## Cu5Si (space group P-62m), (11-20) surface, ending in 3 Cu over Cu2Si
r²SCAN results
work function: 4.70 eV

## (10-10) Co6Ge6Sc surface (space group P-62m), terminated by 2 Ge over 2 Co
r²SCAN results
work function: 4.77 eV

## (0001) As8Te9 surface (space group R-3m), terminated by Te over As, Te, As, Te and As
r2SCAN+rVV10 results
work function: 4.54 eV

## TbNiGa (space group Pnma), (101) surface, ending in Tb over TbNi
r²SCAN results
work function: 2.99 eV